1. Zn2Sc2S5 [P-3m1]: DFT (LDA) CBM effective mass 0.37 m0
2. In2PAs [P-4m2]: PET-OMat-S (machine-learned potential) lowest zone-center optical phonon frequency (negative if imaginary) 59.71 cm-1